DFT-LDA run on SnPbGeCSi8 (space group P1) (remark: doubtful: it includes the strain energy of another functional's geometry) finished: enthalpy of mixing ΔH_mix from the P1 end members SnPbGe2Si8 and SnPbC2Si8 = 23.87 meV atom⁻¹